{"compound": "Al₂Co₂Fe₂HfTi", "space_group": "P-4m2, tetragonal", "method": "r2SCAN meta-GGA", "V/N [A^3/atom]": 12.6}